Computed values

r2SCAN meta-GGA gives FeGeMg (P4/nmm, tetragonal) a plasma frequency of 4.67 eV, a square root of the mean-square Fermi velocity of 5.75 ×10⁵ m/s, a bulk resistivity × electron mean free path of 14.7 ×10⁻¹⁶ Ω m², an ω_p,min of 3.83 eV, a max. plasma freq. of 5.04 eV and a figure of merit ρλ along the optimal transport axis of 11.9 ×10⁻¹⁶ Ω m².
r2SCAN meta-GGA predicts that GeLa7N5 (Cmcm, orthorhombic) has a plasma frequency of 2.48 eV, a square root of the mean-square Fermi velocity of 3.96 ×10⁵ m/s, a bulk resistivity × electron mean free path of 34.0 ×10⁻¹⁶ Ω m², an ω_p,min of 1.23 eV, a max. plasma freq. of 3.14 eV and a figure of merit ρλ along the optimal transport axis of 21.7 ×10⁻¹⁶ Ω m².
r2SCAN meta-GGA gives C2SiSnV4 (P-6m2, hexagonal) a plasma frequency of 3.43 eV, a square root of the mean-square Fermi velocity of 2.97 ×10⁵ m/s, a bulk resistivity × electron mean free path of 14.4 ×10⁻¹⁶ Ω m², an ω_p,min of 2.19 eV, a max. plasma freq. of 3.91 eV and a figure of merit ρλ along the optimal transport axis of 11.2 ×10⁻¹⁶ Ω m².
r2SCAN meta-GGA gives Ga6Hf2Mn (C2/m, monoclinic) a plasma frequency of 3.48 eV, a square root of the mean-square Fermi velocity of 4.77 ×10⁵ m/s, a bulk resistivity × electron mean free path of 20.8 ×10⁻¹⁶ Ω m², an ω_p,min of 3.15 eV, a max. plasma freq. of 3.84 eV and a figure of merit ρλ along the optimal transport axis of 18.0 ×10⁻¹⁶ Ω m².
r2SCAN meta-GGA predicts that Ni4Sc2Zr3 (P21/c, monoclinic) has a plasma frequency of 1.91 eV, a square root of the mean-square Fermi velocity of 1.78 ×10⁵ m/s, a bulk resistivity × electron mean free path of 25.7 ×10⁻¹⁶ Ω m², an ω_p,min of 1.59 eV, a max. plasma freq. of 2.09 eV and a figure of merit ρλ along the optimal transport axis of 21.3 ×10⁻¹⁶ Ω m².
r2SCAN meta-GGA predicts that Al3La2Mg (R-3m, rhombohedral) has a plasma frequency of 3.84 eV, a square root of the mean-square Fermi velocity of 5.11 ×10⁵ m/s, a bulk resistivity × electron mean free path of 18.8 ×10⁻¹⁶ Ω m², an ω_p,min of 3.20 eV, a max. plasma freq. of 4.12 eV and a figure of merit ρλ along the optimal transport axis of 17.4 ×10⁻¹⁶ Ω m².
r2SCAN meta-GGA gives CoSn3Y (Cmmm, orthorhombic) a plasma frequency of 2.66 eV, a square root of the mean-square Fermi velocity of 3.35 ×10⁵ m/s, a bulk resistivity × electron mean free path of 25.3 ×10⁻¹⁶ Ω m², an ω_p,min of 2.04 eV, a max. plasma freq. of 3.22 eV and a figure of merit ρλ along the optimal transport axis of 17.4 ×10⁻¹⁶ Ω m².
r2SCAN meta-GGA predicts that AgAl2Hf2Ni3 (P3m1, trigonal) has a plasma frequency of 3.40 eV, a square root of the mean-square Fermi velocity of 5.23 ×10⁵ m/s, a bulk resistivity × electron mean free path of 23.1 ×10⁻¹⁶ Ω m², an ω_p,min of 1.24 eV, a max. plasma freq. of 4.08 eV and a figure of merit ρλ along the optimal transport axis of 16.3 ×10⁻¹⁶ Ω m².
r2SCAN meta-GGA predicts that Al6Ge2Ni (P-62m, hexagonal) has a plasma frequency of 5.58 eV, a square root of the mean-square Fermi velocity of 6.99 ×10⁵ m/s, a bulk resistivity × electron mean free path of 12.5 ×10⁻¹⁶ Ω m², an ω_p,min of 4.86 eV, a max. plasma freq. of 6.80 eV and a figure of merit ρλ along the optimal transport axis of 9.51 ×10⁻¹⁶ Ω m².
r2SCAN meta-GGA predicts that C2Fe17Sc2 (C2/m, monoclinic) has a plasma frequency of 2.18 eV, a square root of the mean-square Fermi velocity of 2.39 ×10⁵ m/s, a bulk resistivity × electron mean free path of 29.0 ×10⁻¹⁶ Ω m², an ω_p,min of 1.95 eV, a max. plasma freq. of 2.31 eV and a figure of merit ρλ along the optimal transport axis of 27.0 ×10⁻¹⁶ Ω m².
r2SCAN meta-GGA predicts that LaPd3Zn2 (P6/mmm, hexagonal) has a plasma frequency of 4.59 eV, a square root of the mean-square Fermi velocity of 5.93 ×10⁵ m/s, a bulk resistivity × electron mean free path of 14.9 ×10⁻¹⁶ Ω m², an ω_p,min of 3.56 eV, a max. plasma freq. of 6.15 eV and a figure of merit ρλ along the optimal transport axis of 9.47 ×10⁻¹⁶ Ω m².
r2SCAN meta-GGA predicts that Al9Pd4Y11 (Cmmm, orthorhombic) has a plasma frequency of 2.55 eV, a square root of the mean-square Fermi velocity of 3.45 ×10⁵ m/s, a bulk resistivity × electron mean free path of 28.8 ×10⁻¹⁶ Ω m², an ω_p,min of 1.45 eV, a max. plasma freq. of 3.74 eV and a figure of merit ρλ along the optimal transport axis of 14.3 ×10⁻¹⁶ Ω m².